First-principles data

Cd5MgSe4Te2 (P31m) / r²SCAN (remark: without LO-TO splitting) / highest optical phonon frequency at Γ 261 1/cm
selenium monosulfide (P1), under biaxial strain of +3% in the (010) plane, other dimensions fixed / HSE06+D3 (remark: without LO-TO splitting) / highest optical phonon frequency at Γ 463 1/cm
Co2PtSc (P4/mmm), 10 GPa / PBEsol+SOC / density of states within about 0.2 eV of the Fermi energy 1.140 states/eV per atom / highest spin magnetic moment among all atomic sites 1.395 μB / maximum magnitude of the site-projected orbital moment 0.101 μB
InAl3N4 (Amm2), -1.5% biaxial strain in the (001) plane / r²SCAN / longest center-to-vertex distance in the N coordination polyhedron 2.101 Å / out-of-plane strain normal to (001) 1.641 %
CuAu2Fe (P4/mmm) / TM / total magnetic moment per atom 0.7 μ_B/atom
Cr7Ge (Pm-3), (001) biaxial strain, ε = +1% / GAM / calculated bandgap 0.0 eV
Al2Pd (Fm-3m), under +4.5% shear between [110] and [001] / HSE12 (remark: without LO-TO splitting) / highest optical phonon frequency at Γ 282 1/cm
SrSe4 (Cmmm) / HSE06 (remark: doubtful: it relaxed to a cell whose proportions differ from the given one's by over 8%) / volume 30 Å³ per atom